[PET-OMat-S (machine-learned potential)] NiPbSn2Sr in Imm2: compression modulus = 53 GPa
[PET-MAD-S 1.6 (machine-learned potential)] BRu6Ti2 in Fm-3m: compression modulus = 243 GPa
[MEAM (force field)] CoFeNi3 in Cm: compression modulus = 192 GPa
[MEAM (force field)] Co5Cu in P-6m2: compression modulus = 194 GPa